First-principles data

crystal  space group  case  theory  remark  density of states within about 0.2 eV of the Fermi level [states/eV per atom]
Sr3Hg2  P4/mbm  (100) surface, 9.1 Å film  DFT (PBE)  doubtful  0.870
cubic Ta3Cu(1 1 1) surface  Pm-3m  4.6 Å thick  PW91  -  1.327